Si(111) with a monolayer of Cl in on-top sites (one per top-layer Si), one impact of a neutral 25 eV Ar atom, θ = 0°, impact point 0.1 Å from the uppermost Si atom, impact parameter 0.10 Å to an Cl at +2.1 Å and 0.10 Å to an Si at 0 Å relative to the top, Ts = 0 K, depth positive below the highest host atom, negative above; r2SCAN molecular dynamics (remark: one trajectory, not a mean); kinetic energy of the projectile (at 1.2 fs) 25.01 eV; kinetic energy of the projectile (at 7.1 fs) 24.94 eV; kinetic energy of the projectile (at 13 fs) 23.95 eV; kinetic energy of the projectile (at 19.3 fs) 17.37 eV; kinetic energy of the projectile (at 24.1 fs) 6.87 eV; kinetic energy of the projectile (at 39.1 fs) 0.56 eV
β-Si3N4(0001) with 6.0 NH2 and 6.0 NH per nm², after 4.0 exchanges per nm² of NH2 for Cl, one impact of a neutral 25 eV Ar atom, incident along the normal, on a line that passes 1.45 Å from Cl 0.3 Å above the top and 1.65 Å from H 0.8 Å below the top, slab at 0 K, depths below the host's highest atom, negative above it; r2SCAN molecular dynamics (remark: one trajectory, not a mean); kinetic energy of the projectile (at 41.4 fs) 7.23 eV; kinetic energy of the projectile (at 44.1 fs) 5.24 eV; kinetic energy of the projectile (at 96 fs) 2.10 eV; kinetic energy of the projectile (at 159.1 fs) 1.49 eV; kinetic energy of the projectile (at 202.6 fs) 1.82 eV; kinetic energy of the projectile (at 262.6 fs) 2.14 eV
TiN(100) surface without adsorbates, one impact of a neutral 25 eV Cl atom, normal incidence, aim offset 0.1 Å from the highest Ti atom, miss distances 0.10 Å from Ti at 0.2 Å depth and 0.10 Å from N at 2.2 Å depth, slab 0 K, depth below the host's highest atom, negative above; r2SCAN molecular dynamics (remark: one trajectory, not a mean); kinetic energy of the projectile (at 0.7 fs) 27.80 eV; kinetic energy of the projectile (at 5.8 fs) 28.39 eV; kinetic energy of the projectile (at 10.9 fs) 28.37 eV; kinetic energy of the projectile (at 16.2 fs) 19.91 eV; kinetic energy of the projectile (at 20.3 fs) 2.55 eV; kinetic energy of the projectile (at 31.9 fs) 3.86 eV
clean α-quartz SiO2(0001) closed with siloxane bridges, one impact of a neutral 25 eV Ar atom, incidence: normal, impact parameters: 1.66 Å (first-layer O) and 1.59 Å (O, 0.2 Å deep), slab temperature: 0 K, depth origin: topmost host atom, positive downward; r2SCAN molecular dynamics (remark: one trajectory, not a mean); kinetic energy of the projectile (at 1.2 fs) 25.02 eV; kinetic energy of the projectile (at 7.1 fs) 24.83 eV; kinetic energy of the projectile (at 13.1 fs) 23.52 eV; kinetic energy of the projectile (at 19.4 fs) 18.85 eV; kinetic energy of the projectile (at 22.2 fs) 16.07 eV; kinetic energy of the projectile (at 26.8 fs) 12.44 eV
bare a-Al2O3 surface, one impact of a neutral 25 eV Ar atom, 0° off-normal, 0 K slab, initial line of flight 0.83 Å from O (z = 1.5 Å) and 1.21 Å from Al (z = 1.9 Å), depth z positive into the slab from the outermost host atom; r2SCAN molecular dynamics (remark: one trajectory, not a mean; a learned potential made the glass); kinetic energy of the projectile (at 1.2 fs) 25.02 eV; kinetic energy of the projectile (at 7.1 fs) 24.79 eV; kinetic energy of the projectile (at 13.1 fs) 22.87 eV; kinetic energy of the projectile (at 19.7 fs) 14.91 eV; kinetic energy of the projectile (at 21.2 fs) 12.68 eV; kinetic energy of the projectile (at 30.4 fs) 4.73 eV
clean Mo(110) surface, one impact of a neutral 50 eV Ar atom, 55° off-normal incidence, aimed along a line 1.26 Å from one top-layer Mo atom and 1.00 Å from another, substrate temperature 0 K, depths relative to the highest substrate atom, negative above it; r2SCAN molecular dynamics (remark: one trajectory, not a mean); kinetic energy of the projectile (at 0.8 fs) 50.03 eV; kinetic energy of the projectile (at 5 fs) 50.02 eV; kinetic energy of the projectile (at 9.2 fs) 49.98 eV; kinetic energy of the projectile (at 13.4 fs) 49.87 eV; kinetic energy of the projectile (at 17.6 fs) 49.55 eV; kinetic energy of the projectile (at 21.8 fs) 48.94 eV
bare monoclinic HfO2(-111), one impact of a neutral 50 eV Ar atom, incident at 75° from the normal, on a line that passes 1.67 Å from Hf 0.9 Å below the top and 1.94 Å from O 0.4 Å below the top, slab at 0 K, depths below the host's highest atom, negative above it; r2SCAN molecular dynamics (remark: one trajectory, not a mean); kinetic energy of the projectile (at 0.8 fs) 50.02 eV; kinetic energy of the projectile (at 5 fs) 50.05 eV; kinetic energy of the projectile (at 9.2 fs) 50.06 eV; kinetic energy of the projectile (at 13.4 fs) 50.04 eV; kinetic energy of the projectile (at 17.6 fs) 50.01 eV; kinetic energy of the projectile (at 21.7 fs) 49.97 eV